MgBa35O36 (P3m1, trigonal) / r2SCAN0 / ρ_calc 6.17 g/cm3
Ca2NaRbI6 (P-31m, trigonal) / r2SCAN+rVV10 / ΔE_f -1.73 eV/atom
Hf3PdPtAuAl2Sb (P3m1) / r2SCAN / ρ_calc 10.96 g/cm3 / decomposition energy (negative if stable) 55 meV per atom / energy of cohesion 5.50 eV/atom
Th3LaC4 (R-3m, rhombohedral) / r2SCAN / net magnetic moment μ 0.00 μB per atom
Be5Sb2Te4 (Pnma, orthorhombic) / r2SCAN+rVV10 / net magnetic moment μ 0.00 μB per atom
AlLiC (P63mc, hexagonal), no spin / r2SCAN / volume per atom 9.8 Å^3/atom
Al4La3SrO12 (P4/mmm, tetragonal) / r2SCANh / net magnetic moment μ 0.00 μB per atom
Sc5RuS4 (I4/m), (310) surface / RPBE / RPBE adsorption energy of N -1.49 eV
W2Se3S (R3m), (11-20) surface / r2SCAN / surface energy 1.18 J/m2
Y4Al4O11 (P1) / r2SCAN (remark: or more) / minimum splitting between the top two valence bands near the VBM 3.00 eV / splitting between the top two valence bands at the VBM 3.00 eV
Ba6Mg19In4 (P1) / r2SCAN / volume per atom 29.4 Å^3/atom
Ir2SrAs2 (P3221, trigonal) / r2SCAN+rVV10 / ρ_calc 10.09 g/cm3 / decomposition energy (negative if stable) -9 meV per atom / energy of cohesion 5.36 eV/atom